Simulation summary

At the HSE06 level, tetragonal magnesium cadmium selenide MgCdSe₂ (space group P-4m2) (+1.5% (100) biaxial strain) shows a calculated bandgap of 2.21 eV. At the PET-OMAD-S (machine-learned potential) level, monoclinic CdZn₃S₃Te (space group Cm) shows a K0 of 60 GPa. According to r2SCAN, cubic magnesium cadmium sulfide MgCd₃S₄ (space group P-43m) has a formation energy of -1.03 eV per atom. At the PBEsol level, orthorhombic ZrRhNiCu intermetallic (space group Pmmm) (+1.5% [001] uniaxial strain) shows a lowest zone-center optical phonon frequency (negative if imaginary) of 153.4 1/cm. At the PET-OMAD-S+D3(BJ) (machine-learned potential) level, montroydite (HgO) (space group Pnma) (strained +3.38% in shear between [100] and [001]) shows an E_strained − E_unstrained of 0.670 meV per atom and a shearing stress (τ) of 0.423 GPa. At the MS-PBEl level, rhombohedral magnesium copper arsenide Mg₂Cu₃As (space group R-3m) shows a volume of 14.9 Å^3/atom. According to SCAN+rVV10, rhombohedral InAl₃Sb₃As (space group R3m) has a volume of 28.7 Å^3/atom. At the SevenNet-l3i5 (machine-learned potential) level, GeSi3 (space group Pmma) (-1% uniaxial strain along [100]) shows a volume of 21.1 Å^3/atom. According to WC, CsRbH2Se2 (space group Pm) (remark: doubtful: it includes the strain energy of another functional's geometry) has a formation energy of -0.69 eV per atom. According to PBEsol+D3, tetragonal Cd₂AsCl (space group I-42d) has a lowest zone-center optical phonon frequency (negative if imaginary) of 12.79 1/cm. At the rVV10 level, Ir4S3OCl4 (space group P3m1) shows a unit-cell edge length a of 6.881 angstrom, a cell parameter along the c axis of 5.576 angstrom, a theoretical density of 7.428 g/cc and an avg. NN distance rNN of 2.315 angstrom. According to evGW@r2SCAN, orthorhombic B₃NP₂ (space group Imm2) (+2.4% [001] uniaxial strain) has a calculated direct gap Eg,dir of 2.231 eV. At the PBEsol level, orthorhombic Ru₂AuAl₃ intermetallic (space group Cmmm) shows a lowest zone-center optical phonon frequency (negative if imaginary) of 104.0 1/cm. At the MACE-MPA-0 (machine-learned potential) level, BaZnNiGa (space group R3m) shows a K0 of 48 GPa. According to PBEsol, rhombohedral Ti₂Ru₃Bi₂ intermetallic (space group R3m) (fixed Ti₂Ru₃Sb₂ cell) has a lowest zone-center optical phonon frequency (negative if imaginary) of 94.13 1/cm. At the r2SCAN+rVV10 level, tetragonal copper aluminum selenide CuAlSe₂ (space group P4₂/m) (+1.5% (001) biaxial strain) shows a calculated direct gap Eg,dir of 3.025 eV. Experimentally, unstrained CuAlSe2 (chalcopyrite, I-42d) has a band gap of 2.7 eV (298 K). At the PBEsol level, tetragonal Rb₂MoH₄Br₂ (space group I4/mmm) shows a mean density of states in a window of roughly ±0.2 eV centred on EF of 0.591 states/eV per atom, a spin polarization around the Fermi energy of 99.31 %, a C11 of 35.67 GPa, a C12 of 7.48 GPa, a C13 of 2.19 GPa and a C33 of 37.14 GPa. At the LAK level, rhombohedral Sn₅SSe₂Te₂ (space group R3m) (fixed Ge₅SSe₂Te₂ cell) shows a mean density of states in a window of roughly ±0.2 eV centred on EF of 0.133 states/eV per atom. At the HSE06 level, RbWF6 (space group R-3) (remark: doubtful: the cells may be in different spin or electronic states, so their differences needn't come from the stated change) shows a mean density of states in a window of roughly ±0.2 eV centred on EF of 0.665 states/eV per atom. According to HSE06, trigonal tantalum zirconium titanium nitride Ta₂ZrTiN₄ (space group P3m1) (remark: doubtful: it includes the strain energy of another functional's geometry) has a formation energy of -1.46 eV per atom. At the WC level, monoclinic Pb₃SnSeS₃ (space group Cm) (remark: doubtful: it includes the strain energy of another functional's geometry) shows an energy relative to the composition-weighted average of Pb₃SnS₄ and Pb₃SnSe₄ in their C2/m forms of 6.117 meV per atom. At the PBEsol level, rhombohedral Y₂IrNi₃ intermetallic (space group R-3m) shows a lowest zone-center optical phonon frequency (negative if imaginary) of 106.8 1/cm, a 300 K lattice-scattering resistivity in the basal plane of 38.70 μΩ-cm, a phonon-limited resistivity along the c axis at 300 K of 38.78 μΩ-cm, a λe-ph of 0.471 and an electronic mean free path at T = 300 K of 3.421 nm. At the PBEsol level, hexagonal hafnium tungsten ruthenium carbide HfWRuC (space group P-6m2) shows a C33 of 517.0 GPa, a C44 of 92.09 GPa, a Poisson's ratio (Voigt–Reuss–Hill average) of 0.305, a polycrystalline longitudinal sound velocity of 5.395 km s⁻¹, a transverse wave speed cT in a polycrystalline solid of 2.859 km s⁻¹ and a Debye temperature from elastic constants of 398.9 K. According to HSE06, tetragonal Sn₄PbGeSi₂ (space group I-4) has a mean density of states in a window of roughly ±0.4 eV centred on EF of 0.028 states/eV per atom and an energy relative to the composition-weighted average of Sn₂GeSi and Sn₂PbSi in their I-42d forms of 15.18 meV per atom.